formula & space group & system & functional & result \\
\hline
BaSrCa2Zn2Te6 & Amm2 & - & GGA-PBEsol & effective mass of electrons 0.36 m_0 \\
Al$_2$SiTi & Cmcm & cell parameters taken from ZrAl$_2$Si & GGA-PBEsol & electron-phonon coupling strength λ 0.375; electron mean free path at 300 K 5.523 nm \\
ordered KSe$_{0.25}$S$_{0.75}$ & P3m1 & - & AM05 & effective mass of electrons 0.59 m_0 \\
Cd$_3$S$_2$Se$_4$Zn$_3$ & P3m1 & - & Stillinger-Weber (force field) & frequency of the lowest Γ-point optical mode (negative values denote imaginary frequencies) 36.54 1/cm \\